Calculated properties

| compound | system | theory | remark | reaction threshold energy from thermochemistry at 0 K [eV] |
|---|---|---|---|---|
| gas-phase dissociative ionization e⁻ + WF6(NMe3) → WF6 + NMe3⁺ + 2 e⁻ | - | ωB97M-V//ωB97X-D3(BJ) | not checked against measurements | 8.22 |
| reaction SnH₂F(g) + e⁻ → SnHF(g) + H⁻(g) | - | CCSD(T)//ωB97X-D3(BJ) | not checked against measurements | 0.77 |
| the gas-phase dissociative ionization e⁻ + Ga(OAc)3 → Ga(OAc)2⁺ + OAc + 2 e⁻ | - | ωB97M-V//ωB97X-D3(BJ) | not checked against measurements | 11.08 |
| gas-phase dissociative electron attachment e⁻ + Cu(hfac)(vtms) → Cu(vtms)⁻ (as loosely held pieces) + hfac | hfac: hexafluoroacetylacetonato, vtms: vinyltrimethylsilane | PBE0-D3(BJ)//ωB97X-D3(BJ) | not checked against measurements | 4.14 |
| the gas-phase dissociative electron attachment e⁻ + ZrF(OH)2 → ZrF(OH) + OH⁻ | - | ωB97M-V//ωB97X-D3(BJ) | not checked against measurements; a ground state's spin is unsure | 4.05 |
| gas-phase dissociative electron attachment e⁻ + InH2(NHMe) → InH2 + NHMe⁻ | - | CCSD(T)//ωB97X-D3(BJ) | not checked against measurements | 2.60 |
| gas-phase electron-impact dissociative ionization Se(CF₃) + e⁻ → CF₃⁺ + Se + 2e⁻ | - | CCSD(T)//ωB97X-D3(BJ) | not checked against measurements | 11.61 |
| dipolar dissociation (DD) channel e⁻ + HfCl₄ → Cl⁻ + [HfCl₃]⁺ + e⁻ (gas phase) | - | PBE0-D3(BJ)//ωB97X-D3(BJ) | not checked against measurements | 9.41 |
| gas-phase ion-pair formation e⁻ + ZnMe(GeH3) → Zn(GeH3)⁺ + CH3⁻ + e⁻ | - | B2GP-PLYP-D3(BJ)//ωB97X-D3(BJ) | not checked against measurements | 9.76 |
| gas-phase ionizing electron–AsO₂H collision yielding O + As(O)H⁺ + 2e with the ion in a rearranged structure | - | PBE0-D3(BJ)//ωB97X-D3(BJ) | not checked against measurements | 11.65 |
| the gas-phase dissociative electron attachment e⁻ + InEt3 → InEt2⁻ + C2H5 | - | r2SCAN-D4//ωB97X-D3(BJ) | not checked against measurements | 0.92 |
| gas-phase dissociative electron attachment e⁻ + In(vinyl)2 → In(vinyl) + C2H3⁻ | - | r2SCAN-D4//ωB97X-D3(BJ) | not checked against measurements | 0.90 |